First-principles data

Q: What does r2SCAN on HSE06 geometries give for the point defect Cr$_\text{Ga}$ in GaAs (charge -1, spin 2, about Cs symmetry, nucleus: As with 3 Ga at 2.41 to 2.44 Å and 1 Cr at 2.49 Å, 2.49 Å from the atom with the most spin, mean of 2 alike) (remark: the isotropic part lacks core polarization; in a test radical the isotropic part was over 25% off the all-electron value)?
A: The Fermi contact hyperfine constant of ⁷⁵As is -22.8 MHz and the axial hyperfine interaction parameter b for ⁷⁵As (where A∥ = a + 2b) is -4.35 MHz.